formula, symmetry, theory, result
MgRb4As2, R-3m, HSE06 hybrid DFT, calculated band gap E_g 0.91 eV
Ti4La3O12, Amm2, HSE06 hybrid DFT, calculated band gap E_g 0.00 eV
Bi2Rh, P-1, r²SCAN+rVV10, enthalpy of formation -0.21 eV atom⁻¹
Al2Ni3Ti, P-3m1, r2SCAN meta-GGA, mean Bader effective charge Q_B of Ti 1.41 e; mean Bader effective charge Q_B of Ni -1.61 e; mean Bader effective charge Q_B of Al 1.70 e